| Crystal | Symmetry | Case | Method | Remark | Defect formation enthalpy ΔH<sub>f</sub> [eV] |
|---|---|---|---|---|---|
| Ga<sub>6</sub>AsSb<sub>5</sub> | #156 | neutral Sb vacancy (site 3 of 5), 36-atom cell, from the pure elements | DFT (LDA) | doubtful | 2.56 |
| W<sub>3</sub>MoSe<sub>8</sub> (tungsten molybdenum selenide) | #187 | neutral Se vacancy (site 1 of 4), 36-atom cell, from the pure elements | DFT-PBE | doubtful: it includes the strain energy of another functional's geometry | 2.78 |